Calculated properties

r2SCAN meta-GGA gives orthorhombic UTaC2(111) (Pnma) a WF of 3.52 eV.
r2SCAN meta-GGA gives L10 MnAl(110) a WF of 4.55 eV.
r2SCAN+rVV10 gives the (100) surface of NiRhBi4 (P2/m) (no spin) a WF of 4.23 eV.
DFT (PBEsol) predicts that the (0001) surface of Pr3Sm2Ge3 (P63/mcm) has a WF of 2.53 eV.
r2SCAN meta-GGA predicts that the (101) surface of Cu6Au3Ge (P21/m) has a WF of 4.98 eV.
r2SCAN meta-GGA gives trigonal K2Sc6Se3S6(2-1-12) (P-31m) a WF of 3.12 eV.
r2SCAN meta-GGA predicts that trigonal Ca4YSb3(10-11) (P-31m) has a WF of 3.00 eV.
r2SCAN+rVV10 predicts that rhombohedral MgZrSb2(10-17) (R-3m) has a WF of 4.29 eV.
r2SCAN meta-GGA predicts that trigonal Ni2Te(0001) (P-3m1) (NM calculation) has a WF of 4.22 eV.
r2SCAN meta-GGA gives monoclinic Cu2Te(001) (C2/m) a WF of 4.38 eV.
r2SCAN meta-GGA predicts that the (11-20) surface of W2Be3Si (R-3m) has a WF of 4.80 eV.
r2SCAN meta-GGA gives orthorhombic Y2Zn(010) (Pnma) a WF of 3.33 eV.